Calculated properties

Calculations on AgAuCl4 [C2/c] with DFT-r2SCAN yield a total magnetic moment per atom of 0.00 μB/atom.
Calculations on monoclinic Sn3S13 [#8] with r²SCAN+rVV10 yield a total magnetic moment per atom of 0.00 μB/atom.
Calculations on monoclinic Y2HfTaN5 [#8] with DFT-PBEsol yield a total magnetic moment per atom of 0.00 μB/atom.
Calculations on tetragonal InAl4As5 [#82] with r²SCAN+rVV10 yield a total magnetic moment per atom of 0.00 μB/atom.
Calculations on tetragonal AgIn5Po8 [#111] with r²SCAN+rVV10 yield a total magnetic moment per atom of 0.00 μB/atom.
Calculations on orthorhombic YMnIr [#74] with DFT-r2SCAN yield a total magnetic moment per atom of 0.00 μB/atom.
Calculations on Ag2Te [P63/m] with DFT-PBE yield a total magnetic moment per atom of 0.00 μB/atom.
With DFT-PBE, we obtain for cubic NbIrSi [#216] a total magnetic moment per atom of 0.00 μB/atom.
With DFT-HSE06, we obtain for cubic K2Sn2O3 a total magnetic moment per atom of 0.00 μB/atom.
Calculations on BiGaO3 [R3c] with r²SCANh yield a total magnetic moment per atom of 0.00 μB/atom.
Calculations on tetragonal Ta4TeBr [#99] with r²SCAN+rVV10 yield a total magnetic moment per atom of 0.00 μB/atom.
With DFT-r2SCAN, we obtain for orthorhombic BaTbAgTe3 [#63] (remark: 4f moments left out) a total magnetic moment per atom of 0.00 μB/atom.